Calculations on rubidium hexafluoroarsenate [R-3] (-2.4% axial strain along [0001] at fixed cross-section) with PBE+D3 (remark: doubtful: this method may have relaxed the cell to another structure than the given one) yield a calculated smallest direct gap of 4.538 eV.